Simulation summary

At the PBEsol level, neutral Ru on the La site (3-fold site) in intermetallic CaLa2Ru (space group C2/m, no. 12) (periodic cell with 24 atoms) shows a density of electronic states g(E) within roughly 0.4 eV on either side of the Fermi level of 0.882 states/eV per atom.

According to LDA, a neutral Si vacancy defect in SrAg2Si2 (strontium silver silicide) (space group I4/mmm, no. 139) (periodic cell with 25 atoms) has a density of electronic states g(E) within roughly 0.4 eV on either side of the Fermi level of 0.353 states/eV per atom.

At the r2SCAN level, Si substituting for In in InAlSb2 (indium aluminum antimonide) (space group Cm, no. 8) (1 out of 9) shows a density of electronic states g(E) within roughly 0.4 eV on either side of the Fermi level of 0.377 states/eV per atom.

According to HSE06, Au substituting for Ru (site 4 of 4) in Ru4Rh (space group P-3m1) (4.17% Au) has a density of electronic states g(E) within roughly 0.4 eV on either side of the Fermi level of 0.705 states/eV per atom.

According to WC, CaMg4NbO6 (calcium magnesium niobium oxide) (space group C2/m, no. 12) has a density of electronic states g(E) within roughly 0.4 eV on either side of the Fermi level of 0.438 states/eV per atom.

According to r²SCAN+SOC, Ta substituting for Sc (8-fold site) in intermetallic Sc4Pt3Ag (space group R-3m, no. 166) (1 out of 16) has a density of electronic states g(E) within roughly 0.4 eV on either side of the Fermi level of 0.627 states/eV per atom.

At the AM05 level, Cu3Ag3Sn2Sb2 (copper silver tin antimonide) (space group Pm, no. 6) (remark: doubtful) shows a density of electronic states g(E) within roughly 0.4 eV on either side of the Fermi level of 0.386 states/eV per atom.

At the HSE06 level, In substituting for Sb in PtSbSe (space group P213) (1 in 16) shows a density of electronic states g(E) within roughly 0.4 eV on either side of the Fermi level of 0.346 states/eV per atom.

According to revTPSS, intermetallic TaW7 (space group Pm-3, no. 200) has a density of electronic states g(E) within roughly 0.4 eV on either side of the Fermi level of 0.547 states/eV per atom.

At the PBEsol level, NiAgAl3 (space group R3m) shows a density of electronic states g(E) within roughly 0.4 eV on either side of the Fermi level of 0.501 states/eV per atom.

At the LDA level, TiAl3-type Pd3In shows a density of electronic states g(E) within roughly 0.4 eV on either side of the Fermi level of 0.595 states/eV per atom.

According to HSE06, As substituting for Si in Ti5Si2Bi (space group Fmmm) (1 in 8) has a density of electronic states g(E) within roughly 0.4 eV on either side of the Fermi level of 0.652 states/eV per atom.

According to r²SCAN-L, a neutral Rh vacancy in TiRhAs (space group P31m) (27-atom cell) has a density of electronic states g(E) within roughly 0.4 eV on either side of the Fermi level of 0.780 states/eV per atom.

According to PBEsol, a neutral Si-on-Fe antisite in Fe2Si3 (space group P-3m1) (30-atom cell) has a density of electronic states g(E) within roughly 0.4 eV on either side of the Fermi level of 0.427 states/eV per atom.

At the r2SCAN level, neutral Sb on the Zr site (5-fold site) in Zr5Sb3 (zirconium antimonide) (space group P63/mcm, no. 193) (periodic cell with 48 atoms) shows a density of electronic states g(E) within roughly 0.4 eV on either side of the Fermi level of 0.656 states/eV per atom.

At the SCAN+rVV10 level, a neutral Si vacancy defect in CoAl6Si2 (cobalt aluminum silicide) (space group P31m, no. 157) (periodic cell with 27 atoms) shows a density of electronic states g(E) within roughly 0.4 eV on either side of the Fermi level of 0.310 states/eV per atom.

According to r2SCAN, intermetallic YHf5In8 (space group Cmmm, no. 65) (dopants close together) has a density of electronic states g(E) within roughly 0.4 eV on either side of the Fermi level of 0.604 states/eV per atom.

According to HSEsol, Ge7Si4C3 (space group Cm, no. 8) has a density of electronic states g(E) within roughly 0.4 eV on either side of the Fermi level of 0.046 states/eV per atom.

According to mBEEF, intermetallic CaYPt4Sn2 (space group P-6m2, no. 187) has a density of electronic states g(E) within roughly 0.4 eV on either side of the Fermi level of 0.471 states/eV per atom.

At the BEEF-vdW level, Ba3ZrCr2O9 (barium zirconium chromium oxide) (space group P-3m1, no. 164) shows a density of electronic states g(E) within roughly 0.4 eV on either side of the Fermi level of 0.360 states/eV per atom, a DOS spin polarization near E_F of 99.89 % and a maximum atom-resolved spin moment of 1.955 Bohr magnetons.

At the PBEsol level, neutral In on the Mn site in MnIn2GeO6 (space group R3, no. 146) (periodic cell with 40 atoms) (remark: doubtful: the moment doesn't fit the electron count, so bands are partly filled on this k-mesh) shows a density of electronic states g(E) within roughly 0.4 eV on either side of the Fermi level of 0.039 states/eV per atom, a DOS spin polarization near E_F of -10.98 %, a cell spin magnetic moment of 14.94 Bohr magnetons and a maximum atom-resolved spin moment of 4.132 Bohr magnetons.

According to PBEsol, intermetallic Sc2NbZn (space group P4/mmm, no. 123) (remark: doubtful: the average over energy may be far from the value at the Fermi level itself, and can even change the other way) has a density of electronic states g(E) within roughly 0.4 eV on either side of the Fermi level of 0.916 states/eV per atom.

At the PBEsol level, Mn substituting for Ni (site 4 of 5) in Co2Pd7Ni5 (space group P3m1) (6.67% Mn) shows a density of electronic states g(E) within roughly 0.4 eV on either side of the Fermi level of 1.357 states/eV per atom, a DOS spin polarization near E_F of -54.36 %, a cell spin magnetic moment of 31.26 Bohr magnetons and a maximum atom-resolved spin moment of 3.456 Bohr magnetons.

At the HSE06 level, WRu3Si2 (tungsten ruthenium silicide) (space group P4/mmm, no. 123) shows a density of electronic states g(E) within roughly 0.4 eV on either side of the Fermi level of 0.278 states/eV per atom, a shear modulus (VRH average) of 139.7 GPa, a Young's modulus (Voigt–Reuss–Hill average) of 364.9 GPa, an elastic constant C11 of 607.9 GPa, an elastic constant C12 of 135.7 GPa and an elastic constant C13 of 204.5 GPa.